Relaxed structures from a DFT study of Bi on Ge's site at the perfect screw dislocation in Ge (Fd-3m)

They can include metastable forms and reference structures, such as a clean host or a free molecule. Learned potentials proposed many of the starting structures, and made any amorphous part.

The defect in the dipole's cell (BiGe575, charge +1), relaxed in r2SCAN:
576
Lattice="21.2816 -19.7002 2.0054 20.7081 19.7002 -2.014 0 0 16.0607" pbc="T T T"
Ge 30.167 10.259 -1.001
Ge 27.834 9.484 -0.771
Ge 13.868 6.9 -0.661
Ge 13.873 9.357 -0.727
Ge 25.516 6.195 -0.56
Ge 16.19 10.198 -0.585
Ge 23.174 10.285 -0.566
Ge 16.191 12.658 -0.552
Ge 25.486 13.591 -0.606
Ge 18.553 6.135 -0.49
Ge 20.866 6.981 -0.478
Ge 20.857 9.441 -0.523
Ge 23.166 12.747 -0.515
Ge 18.504 13.502 -0.474
Ge 18.585 3.678 -0.343
Ge 18.482 15.96 -0.339
Ge 20.786 16.819 -0.316
Ge 20.724 19.274 -0.059
Ge 14.19 -0.475 0.048
Ge 16.448 0.378 -0.034
Ge 40.823 0.402 -0.002
Ge 5.84 0.471 0.082
Ge 30.07 0.549 0.292
Ge 25.748 -3.666 0.408
Ge 14.115 -2.938 0.372
Ge 5.719 2.92 0.371
Ge 36.267 3.703 0.379
Ge 28.068 -2.821 0.551
Ge 8.051 3.669 0.627
Ge 11.825 -6.294 0.747
Ge 11.836 -3.874 0.668
Bi 33.744 2.712 0.65
Ge 8.048 6.147 0.73
Ge 30.46 -6.979 0.868
Ge 31.334 6.979 0.881
Ge 10.36 9.415 1.008
Ge 31.356 9.441 0.953
Ge 9.471 -6.981 1.086
Ge 10.362 6.948 1.089
Ge 32.776 -6.18 1.226
Ge 28.984 6.283 1.221
Ge 12.697 10.186 1.234
Ge 32.774 -3.701 1.33
Ge 28.972 3.863 1.294
Ge 26.673 10.292 1.288
Ge 26.673 12.76 1.348
Ge 7.064 -2.774 1.438
Ge 12.754 2.797 1.403
Ge 15.051 6.104 1.396
Ge 17.364 9.396 1.44
Ge 24.348 9.472 1.424
Ge 15.017 13.464 1.447
Ge 15.071 3.643 1.549
Ge 22.039 6.166 1.537
Ge 17.371 6.938 1.491
Ge 24.353 7.012 1.458
Ge 19.679 10.24 1.483
Ge 19.671 12.698 1.528
Ge 21.983 13.544 1.517
Ge 4.75 -3.641 1.562
Ge 35.12 -2.984 1.589
Ge 26.695 2.915 1.584
Ge 10.755 -0.567 1.672
Ge 19.757 2.854 1.7
Ge 22.062 3.707 1.677
Ge 21.952 16.001 1.661
Ge 35.008 -0.539 1.891
Ge 26.63 0.452 1.908
Ge 17.54 -0.455 2.034
Ge 24.371 -0.4 1.991
Ge 2.296 0.438 1.985
Ge 12.972 0.369 1.962
Ge 19.841 0.401 1.98
Ge 37.315 0.369 1.971
Ge 6.975 -0.34 2.113
Ge 20.054 -16.843 2.27
Ge 22.357 -15.984 2.293
Ge 22.236 -3.698 2.301
Ge 17.595 -2.911 2.277
Ge 24.541 -2.845 2.345
Ge 22.326 -13.526 2.432
Ge 19.959 -6.994 2.438
Ge 22.273 -6.154 2.447
Ge 15.287 -3.755 2.382
Ge 37.301 2.817 2.376
Ge 4.55 3.74 2.385
Ge 17.686 -12.739 2.475
Ge 24.64 -12.685 2.508
Ge 17.661 -10.283 2.528
Ge 24.636 -10.225 2.542
Ge 19.978 -9.45 2.483
Ge 15.301 -6.211 2.523
Ge 15.359 -13.551 2.568
Ge 26.955 -6.924 2.618
Ge 10.625 -2.892 2.614
Ge 12.984 -9.493 2.737
Ge 26.953 -9.382 2.683
Ge 12.988 -7.042 2.742
Ge 29.307 -3.656 2.689
Ge 29.293 -6.131 2.811
Ge 9.202 3.006 2.761
Ge 30.092 0.595 2.942
Ge 32.405 3.775 2.934
Ge 32.524 6.212 2.851
Ge 9.104 0.596 3.046
Ge 30.17 10.272 3.021
Ge 33.982 -7.061 3.233
Ge 8.296 -6.126 3.164
Ge 11.55 6.111 3.168
Ge 8.315 -3.652 3.282
Ge 30.096 3.005 3.268
Ge 11.554 3.64 3.313
Ge 27.835 7.025 3.294
Ge 13.865 9.393 3.296
Ge 27.84 9.485 3.276
Ge 31.617 -2.895 3.356
Ge 13.873 6.928 3.361
Ge 16.192 10.204 3.432
Ge 23.171 10.276 3.446
Ge 25.483 13.578 3.396
Ge 18.546 6.126 3.522
Ge 25.516 6.2 3.464
Ge 20.861 6.974 3.533
Ge 20.854 9.433 3.488
Ge 16.186 12.661 3.466
Ge 23.166 12.736 3.496
Ge 18.498 13.511 3.542
Ge 36.293 -3.781 3.598
Ge 3.546 -2.838 3.63
Ge 16.262 2.815 3.615
Ge 25.534 3.742 3.591
Ge 38.594 -2.919 3.69
Ge 23.231 2.891 3.706
Ge 18.574 3.667 3.667
Ge 18.475 15.972 3.681
Ge 20.78 16.823 3.705
Ge 38.54 -0.459 3.932
Ge 27.96 -0.346 3.863
Ge 3.382 -0.395 3.983
Ge 21.003 -0.423 4.019
Ge 16.309 0.37 3.987
Ge 23.286 0.437 3.988
Ge 33.953 0.364 4.004
Ge 40.843 0.4 3.986
Ge 20.699 19.276 3.985
Ge 13.99 -0.49 4.097
Ge 5.639 0.459 4.064
Ge 23.529 -16.809 4.274
Ge 18.9 -16.027 4.327
Ge 18.764 -3.73 4.302
Ge 21.07 -2.877 4.277
Ge 31.741 -0.574 4.31
Ge 18.792 -6.187 4.439
Ge 25.74 -3.643 4.42
Ge 14.113 -2.938 4.387
Ge 5.716 2.921 4.388
Ge 36.075 3.656 4.428
Ge 18.843 -13.565 4.464
Ge 25.811 -13.503 4.518
Ge 21.159 -12.718 4.451
Ge 21.146 -10.257 4.494
Ge 23.465 -9.417 4.535
Ge 16.477 -7.024 4.518
Ge 23.454 -6.954 4.482
Ge 28.057 -2.781 4.537
Ge 14.175 -12.773 4.64
Ge 16.485 -9.482 4.554
Ge 25.774 -6.111 4.578
Ge 11.779 -3.686 4.644
Ge 33.765 2.786 4.639
Ge 28.132 -12.689 4.693
Ge 14.167 -10.317 4.695
Ge 28.131 -10.231 4.707
Ge 11.78 -6.164 4.749
Ge 7.995 3.858 4.683
Ge 8.003 6.278 4.761
Ge 30.466 -6.989 4.888
Ge 31.332 6.999 4.93
Ge 30.459 -9.45 4.962
Ge 10.365 9.425 5.023
Ge 31.346 9.456 4.982
Ge 9.464 -6.962 5.111
Ge 10.358 6.965 5.097
Ge 32.821 -6.301 5.224
Ge 32.83 -3.881 5.3
Ge 29.024 6.167 5.259
Ge 12.694 10.206 5.278
Ge 26.655 10.318 5.303
Ge 7.075 -2.816 5.418
Ge 12.765 2.758 5.449
Ge 28.992 3.689 5.396
Ge 15.051 6.087 5.408
Ge 24.342 9.472 5.44
Ge 26.656 12.773 5.368
Ge 17.371 6.93 5.506
Ge 24.343 7.012 5.476
Ge 17.366 9.39 5.453
Ge 19.682 10.238 5.496
Ge 19.676 12.699 5.537
Ge 15.016 13.478 5.465
Ge 21.992 13.547 5.528
Ge 4.757 -3.662 5.562
Ge 35.11 -2.946 5.593
Ge 26.675 2.919 5.621
Ge 15.08 3.62 5.567
Ge 22.03 6.17 5.551
Ge 9.074 0.55 5.686
Ge 19.751 2.856 5.711
Ge 22.055 3.712 5.688
Ge 21.965 16.007 5.67
Ge 35.188 -0.48 5.916
Ge 26.825 0.47 5.894
Ge 17.535 -0.457 6
Ge 6.859 -0.388 5.976
Ge 24.507 -0.393 6.002
Ge 19.818 0.402 5.968
Ge 37.445 0.374 5.999
Ge 12.855 0.324 6.127
Ge 2.291 0.435 6.053
Ge 20.071 -16.848 6.293
Ge 22.371 -15.994 6.309
Ge 22.245 -3.691 6.321
Ge 17.587 -2.911 6.282
Ge 22.333 -13.534 6.446
Ge 15.283 -3.758 6.401
Ge 24.557 -2.839 6.372
Ge 37.285 2.818 6.358
Ge 4.549 3.74 6.399
Ge 17.666 -12.752 6.496
Ge 24.647 -12.691 6.524
Ge 17.654 -10.291 6.546
Ge 19.973 -9.452 6.502
Ge 19.961 -6.993 6.457
Ge 15.302 -6.214 6.53
Ge 22.277 -6.15 6.465
Ge 15.346 -13.585 6.608
Ge 24.636 -10.233 6.557
Ge 26.95 -6.953 6.625
Ge 9.205 2.873 6.627
Ge 12.978 -9.487 6.725
Ge 26.961 -9.419 6.691
Ge 12.979 -7.028 6.707
Ge 29.268 -3.665 6.673
Ge 32.498 3.647 6.747
Ge 29.273 -6.136 6.818
Ge 10.627 -3.02 6.777
Ge 32.523 6.124 6.846
Ge 31.717 -0.618 6.95
Ge 30.162 10.272 7.044
Ge 10.726 -0.612 7.061
Ge 8.276 -6.123 7.19
Ge 31.621 -3.03 7.223
Ge 11.53 6.106 7.175
Ge 33.977 -7.037 7.296
Ge 8.276 -3.654 7.331
Ge 11.514 3.633 7.295
Ge 27.822 7.039 7.266
Ge 13.873 9.357 7.302
Ge 27.831 9.489 7.264
Ge 30.187 2.875 7.391
Ge 13.868 6.899 7.368
Ge 16.191 10.197 7.442
Ge 25.486 13.591 7.424
Ge 18.554 6.134 7.541
Ge 25.513 6.197 7.475
Ge 20.857 9.441 7.507
Ge 23.174 10.286 7.464
Ge 16.192 12.656 7.471
Ge 23.167 12.747 7.515
Ge 36.282 -3.765 7.595
Ge 3.57 -2.842 7.635
Ge 16.28 2.824 7.642
Ge 25.514 3.74 7.623
Ge 20.866 6.981 7.552
Ge 18.504 13.503 7.554
Ge 38.585 -2.915 7.715
Ge 23.213 2.89 7.719
Ge 18.585 3.678 7.686
Ge 18.483 15.962 7.687
Ge 20.787 16.818 7.713
Ge 33.848 0.321 7.869
Ge 38.535 -0.461 7.996
Ge 3.524 -0.394 8.003
Ge 20.977 -0.424 8.008
Ge 27.844 -0.392 8.027
Ge 16.448 0.379 7.996
Ge 23.277 0.433 7.955
Ge 40.817 0.402 8.028
Ge 20.725 19.273 7.967
Ge 14.191 -0.474 8.078
Ge 5.841 0.471 8.111
Ge 23.526 -16.808 8.304
Ge 18.881 -16.02 8.326
Ge 18.755 -3.727 8.313
Ge 21.061 -2.877 8.288
Ge 30.06 0.546 8.318
Ge 25.748 -3.667 8.439
Ge 14.116 -2.937 8.403
Ge 5.722 2.919 8.401
Ge 36.075 3.627 8.426
Ge 18.846 -13.563 8.474
Ge 25.813 -13.503 8.543
Ge 21.16 -12.72 8.461
Ge 21.146 -10.262 8.506
Ge 23.463 -9.421 8.548
Ge 16.466 -7.028 8.534
Ge 23.451 -6.963 8.497
Ge 18.782 -6.186 8.453
Ge 16.475 -9.487 8.569
Ge 25.771 -6.129 8.591
Ge 28.065 -2.821 8.582
Ge 33.762 2.753 8.571
Ge 14.147 -12.768 8.653
Ge 14.147 -10.3 8.71
Ge 11.837 -3.872 8.699
Ge 8.053 3.668 8.657
Ge 28.126 -12.667 8.76
Ge 28.127 -10.214 8.753
Ge 11.825 -6.291 8.78
Ge 8.049 6.147 8.76
Ge 30.462 -6.976 8.897
Ge 31.345 6.978 8.921
Ge 30.464 -9.443 8.978
Ge 10.361 9.415 9.037
Ge 31.356 9.44 8.989
Ge 9.469 -6.971 9.123
Ge 10.363 6.948 9.118
Ge 32.777 -6.178 9.253
Ge 28.977 3.861 9.335
Ge 28.992 6.281 9.253
Ge 12.698 10.185 9.262
Ge 26.671 10.295 9.322
Ge 32.778 -3.7 9.352
Ge 12.754 2.797 9.433
Ge 15.051 6.105 9.426
Ge 26.672 12.763 9.38
Ge 7.064 -2.773 9.468
Ge 17.371 6.938 9.521
Ge 24.35 7.015 9.492
Ge 17.363 9.396 9.468
Ge 24.346 9.474 9.456
Ge 19.679 10.241 9.513
Ge 15.018 13.463 9.465
Ge 21.983 13.544 9.547
Ge 4.751 -3.641 9.592
Ge 35.11 -2.95 9.608
Ge 26.699 2.918 9.622
Ge 15.071 3.643 9.579
Ge 22.037 6.167 9.569
Ge 19.67 12.699 9.556
Ge 10.755 -0.566 9.702
Ge 19.753 2.854 9.732
Ge 22.055 3.707 9.71
Ge 21.952 16.001 9.69
Ge 34.993 -0.5 9.89
Ge 26.626 0.453 9.942
Ge 24.369 -0.401 10.023
Ge 2.297 0.437 10.013
Ge 12.972 0.37 9.993
Ge 19.84 0.401 10.011
Ge 37.308 0.371 10.007
Ge 17.54 -0.455 10.065
Ge 6.975 -0.34 10.143
Ge 20.047 -16.843 10.301
Ge 22.352 -15.985 10.324
Ge 22.233 -3.701 10.331
Ge 17.595 -2.911 10.307
Ge 15.287 -3.755 10.412
Ge 24.538 -2.847 10.375
Ge 37.265 2.819 10.374
Ge 4.552 3.739 10.413
Ge 22.325 -13.527 10.462
Ge 17.66 -12.764 10.505
Ge 24.639 -12.687 10.539
Ge 19.968 -9.461 10.513
Ge 19.954 -7.002 10.468
Ge 22.269 -6.159 10.477
Ge 15.339 -13.606 10.601
Ge 17.65 -10.302 10.558
Ge 24.635 -10.226 10.573
Ge 26.953 -6.927 10.648
Ge 15.301 -6.211 10.553
Ge 10.625 -2.89 10.645
Ge 26.952 -9.384 10.713
Ge 29.304 -3.662 10.717
Ge 32.538 3.645 10.691
Ge 12.983 -9.492 10.769
Ge 12.988 -7.042 10.773
Ge 29.292 -6.135 10.84
Ge 9.203 3.006 10.791
Ge 32.544 6.115 10.843
Ge 30.088 0.591 10.955
Ge 9.104 0.597 11.076
Ge 30.169 10.275 11.05
Ge 8.294 -6.12 11.198
Ge 11.55 6.111 11.198
Ge 33.983 -7.063 11.258
Ge 8.314 -3.648 11.315
Ge 30.19 2.999 11.251
Ge 11.555 3.641 11.344
Ge 27.838 7.024 11.322
Ge 13.865 9.394 11.326
Ge 27.841 9.484 11.306
Ge 31.617 -2.911 11.377
Ge 13.873 6.929 11.392
Ge 25.482 13.579 11.428
Ge 25.517 6.201 11.494
Ge 20.852 9.434 11.519
Ge 16.191 10.206 11.46
Ge 23.169 10.278 11.478
Ge 16.185 12.663 11.49
Ge 23.164 12.737 11.527
Ge 36.295 -3.784 11.598
Ge 16.26 2.816 11.646
Ge 25.526 3.744 11.618
Ge 18.544 6.127 11.554
Ge 20.859 6.975 11.564
Ge 18.498 13.51 11.572
Ge 38.595 -2.92 11.717
Ge 3.547 -2.839 11.66
Ge 23.225 2.89 11.736
Ge 18.571 3.668 11.699
Ge 18.476 15.97 11.708
Ge 20.78 16.822 11.734
Ge 27.963 -0.349 11.892
Ge 38.547 -0.461 11.952
Ge 3.382 -0.395 12.011
Ge 16.309 0.37 12.017
Ge 23.284 0.437 12.02
Ge 33.963 0.352 12.022
Ge 40.847 0.398 12.012
Ge 20.701 19.276 12.013
Ge 13.989 -0.49 12.128
Ge 21.002 -0.424 12.051
Ge 5.639 0.458 12.094
Ge 23.532 -16.81 12.299
Ge 18.871 -16.027 12.343
Ge 18.763 -3.732 12.332
Ge 21.069 -2.879 12.307
Ge 31.746 -0.587 12.303
Ge 25.738 -3.646 12.449
Ge 14.113 -2.938 12.417
Ge 5.716 2.921 12.418
Ge 36.077 3.652 12.444
Ge 18.838 -13.567 12.489
Ge 25.811 -13.504 12.548
Ge 21.155 -12.721 12.479
Ge 21.143 -10.26 12.523
Ge 16.476 -7.028 12.548
Ge 23.451 -6.957 12.511
Ge 18.79 -6.19 12.469
Ge 16.48 -9.488 12.582
Ge 23.462 -9.419 12.564
Ge 25.771 -6.114 12.608
Ge 28.055 -2.786 12.564
Ge 33.766 2.785 12.571
Ge 14.164 -12.783 12.655
Ge 28.132 -12.691 12.723
Ge 14.165 -10.328 12.724
Ge 28.13 -10.234 12.737
Ge 11.779 -3.685 12.674
Ge 7.995 3.858 12.713
Ge 11.78 -6.164 12.78
Ge 8.003 6.277 12.791
Ge 30.465 -6.995 12.917
Ge 31.348 6.969 12.914
Ge 30.459 -9.455 12.992
Ge 31.351 9.433 12.993
Ge 9.464 -6.96 13.142
Ge 10.358 6.964 13.128
Ge 10.365 9.424 13.054
Ge 32.821 -6.312 13.252
Ge 32.828 -3.893 13.324
Ge 29.036 6.156 13.278
Ge 12.694 10.204 13.31
Ge 26.655 10.317 13.332
Ge 29.015 3.676 13.37
Ge 15.05 6.088 13.439
Ge 26.656 12.773 13.398
Ge 7.074 -2.814 13.45
Ge 12.764 2.758 13.481
Ge 17.369 6.932 13.537
Ge 24.343 7.013 13.505
Ge 17.364 9.394 13.484
Ge 24.341 9.472 13.471
Ge 19.681 10.239 13.527
Ge 15.019 13.468 13.495
Ge 4.756 -3.661 13.593
Ge 35.121 -2.989 13.605
Ge 26.689 2.917 13.631
Ge 15.079 3.621 13.599
Ge 22.03 6.17 13.582
Ge 19.674 12.699 13.568
Ge 21.99 13.548 13.56
Ge 9.073 0.549 13.717
Ge 19.749 2.856 13.741
Ge 22.053 3.712 13.718
Ge 21.963 16.008 13.702
Ge 35.219 -0.534 13.891
Ge 26.829 0.469 13.92
Ge 17.534 -0.458 14.03
Ge 6.857 -0.387 14.008
Ge 24.51 -0.393 14.032
Ge 19.816 0.401 13.998
Ge 37.46 0.361 14.027
Ge 2.293 0.435 14.083
Ge 12.854 0.324 14.157
Ge 20.068 -16.848 14.299
Ge 22.369 -15.994 14.33
Ge 17.587 -2.911 14.312
Ge 37.326 2.814 14.344
Ge 15.282 -3.759 14.43
Ge 22.245 -3.691 14.351
Ge 24.557 -2.839 14.402
Ge 4.547 3.739 14.428
Ge 22.333 -13.535 14.473
Ge 17.666 -12.752 14.522
Ge 19.972 -9.452 14.531
Ge 19.961 -6.994 14.487
Ge 22.277 -6.15 14.495
Ge 15.346 -13.588 14.621
Ge 24.647 -12.693 14.553
Ge 17.654 -10.292 14.574
Ge 24.633 -10.236 14.586
Ge 15.301 -6.216 14.559
Ge 32.43 3.671 14.619
Ge 12.977 -9.491 14.749
Ge 26.958 -9.425 14.721
Ge 12.979 -7.032 14.736
Ge 26.944 -6.96 14.655
Ge 29.254 -3.685 14.701
Ge 9.204 2.872 14.658
Ge 29.268 -6.151 14.848
Ge 10.627 -3.021 14.808
Ge 31.661 -0.663 14.931
Ge 32.523 6.137 14.857
Ge 10.726 -0.612 15.091
Ge 8.276 -6.123 15.221
Ge 11.53 6.106 15.206
Ge 33.977 -7.039 15.328
Ge 31.607 -3.068 15.25
Ge 11.513 3.633 15.327
Ge 27.828 7.033 15.283
Ge 8.275 -3.654 15.362
Ge 30.163 2.869 15.396
Ge 36.287 -3.777 15.624
Ge 25.524 3.738 15.639
Ge 38.588 -2.921 15.745
Ge 3.568 -2.842 15.666
Ge 16.28 2.824 15.673
Ge 23.219 2.89 15.744
Ge 33.848 0.059 15.852
Ge 38.544 -0.468 16.026
Ge 3.523 -0.393 16.035
Ge 20.978 -0.424 16.038
Ge 23.278 0.434 15.983
Ge 27.85 -0.392 16.054
Ge 23.523 -16.808 16.328
Ge 18.911 -16.016 16.344
Ge 18.755 -3.726 16.343
Ge 21.061 -2.877 16.318
Ge 18.851 -13.559 16.498
Ge 21.164 -12.717 16.49
Ge 21.148 -10.259 16.535
Ge 23.452 -6.961 16.527
Ge 18.783 -6.185 16.483
Ge 25.812 -13.503 16.573
Ge 16.477 -9.486 16.598
Ge 23.465 -9.42 16.578
Ge 16.466 -7.027 16.564
Ge 25.773 -6.128 16.621
Ge 14.154 -12.767 16.666
Ge 14.146 -10.298 16.737
Ge 28.125 -12.668 16.791
Ge 28.126 -10.215 16.784
Ge 30.463 -9.445 17.01
